Calculated properties

Q: What does AM05 give for ZrSc3O [No. 221] (keeping the Y3ZrO lattice)?
A: The electronic density of states near the Fermi level (within about 0.2 eV) is 1.886 states/eV per atom.

Task: estimate the HSE06 result for baddeleyite TiO2 (biaxially strained by -1.5% in the (001) plane) (remark: without LO-TO splitting).
Answer: highest optical phonon frequency at Γ 838 cm^-1
Measurements on unstrained TiO2 (rutile, P42/mnm) find a highest zone-centre phonon of 826 cm⁻¹ (Raman-active B2g mode).

Q: What does LDA give for Pb3Ge5 [No. 38] (biaxially strained by +2.25% in the (010) plane)?
A: The volume per atom is 28.1 Å³ per atom.

Task: estimate the r2SCAN result for CuAu2Mo [No. 123].
Answer: volume per atom 15.3 Å³ per atom

Task: estimate the PET-MAD-S 1.6 (machine-learned potential) result for AlTi4SiN2 [No. 187].
Answer: elastic stiffness c44 146.6 GPa, polycrystalline Poisson's ratio ν (Hill average) 0.201, longitudinal sound velocity v_l (polycrystalline) 8.299 km s⁻¹, transverse elastic wave velocity in the polycrystal 5.077 km s⁻¹ and Debye temperature (elastic) 713.9 K

Q: What does PET-OMat-S (machine-learned potential) give for Ru2Nb2CN [No. 6]?
A: The lowest q = 0 optical phonon frequency ν_opt (minus sign if imaginary) is 120.9 cm^-1.

Q: What does r2SCAN give for ordered Y3Sn0.5Si0.5C [No. 225]?
A: The lowest q = 0 optical phonon frequency ν_opt (minus sign if imaginary) is 43.96 cm^-1.

Task: estimate the r2SCAN+D3(BJ) result for C6N4 [P21/c] (at 2 GPa).
Answer: longest center-to-vertex distance in the C coordination polyhedron 1.415 Å and volume change -12.12 %

Task: estimate the r2SCAN+D3(BJ) result for AlIn2As2Sb [No. 119] (P = 4.5 GPa).
Answer: volume per atom 26.3 Å³ per atom

Q: What does PBEsol give for RbFr2H3 [No. 139] (ε_biax = -3% in the (100) plane, all other strains zero)?
A: The lowest q = 0 optical phonon frequency ν_opt (minus sign if imaginary) is 22.88 cm^-1, the direction-averaged optical dielectric constant is 3.729 and the isotropically averaged refractive index n(λ → ∞) is 1.931.

Task: estimate the PET-OMat-S (machine-learned potential) result for ZrV2CN2 [Imm2].
Answer: bulk modulus 251 GPa

Q: What does PBEsol give for PdCoNb4Ti6 [No. 139]?
A: The E_form is -0.13 eV atom⁻¹.